Computed values

r²SCAN run on Pb3SnS3Se(11-20) surface in R3m, no. 160, 8.4 Å thick layer finished: surface energy σ = 0.21 J/m^2
HSE run on low-cristobalite BeF2(0 0 1) surface, 8.3 Å thick layer finished: surface energy σ = 0.72 J/m^2
vdW-DF-C09 run on Cd3Zn3S5Se in P1 finished: calculated largest energy gap near the Fermi level = 1.094 eV, calculated energy separation between the highest filled and lowest empty states = 1.094 eV
DD-RSH-CAM run on BaYF5 in P4/mmm, no. 123 finished: calculated largest energy gap near the Fermi level = 11.91 eV, calculated energy separation between the highest filled and lowest empty states = 11.91 eV
EAM (force field) run on Ta5Fe in P4/mmm, no. 123 finished: elastic stiffness c44 = 77.10 GPa, Voigt-Reuss-Hill Poisson ratio ν_VRH = 0.345, isotropic aggregate VP = 3.977 km/s, isotropic aggregate VS = 1.933 km/s, elastic-constant Debye temperature TD = 253.2 K
GGA-PBEsol run on Ti4C3O in R-3m, (11-20) surface, 4.6 Å film finished: vacuum work function = 3.77 eV
GGA-PBEsol run on TiGeN2O in Cc, Ga substituting for Ge, 1 in 6 finished: substitution energy E_sub = 1.34 eV
r2SCAN+SOC run on Ti2WSi2(1 0 1) surface in P4/mbm, no. 127, 10.6 Å thick layer finished: vacuum work function = 3.98 eV